DFT results

crystal, space group, case, method, result, observed
WO3, Cc, -, r²SCAN, total (electronic + ionic) dielectric constant 32.4, WO3 (P21/c): static permittivity 300
La4SnSe3, "Pm-3m, #221", -, r2SCAN+rVV10, total magnetic moment per atom 0.00 μ_B/atom, -
LuAcS3, Pnma, -, "an optimally tuned hybrid (PBE-based, with a spin-orbit correction)", theoretical difference between the minimum direct gap and the fundamental gap with the optimally tuned hybrid functional 0.00 eV, -
CdCN2, "R-3m, #166", "gap: HSE06, wavelength: 589, thickness: 500", r2SCAN with independent particles and HSE06's gap, electronic contribution to the relative permittivity at the independent-particle level 4.09, -
CaRu2Si2, "I4/mmm, #139", -, linear response in r2SCAN, electron-phonon coupling strength 0.16, -
LiTiNi2, "Fm-3m, #225", -, r²SCAN, mean atomic volume 12.0 Å³/atom, -
L12 ScAl3, "Pm-3m, #221", -, r²SCAN, density 3.06 g cm⁻³; decomposition energy (negative if stable) -83 meV atom⁻¹; cohesive energy 4.18 eV per atom; electronic DOS g(EF) 0.30 per eV per atom, density 3.032 g/cm³ (X-ray density)
Ti4CNH2, "R-3m, #166", -, r²SCAN, total magnetic moment per atom 0.00 μ_B/atom, -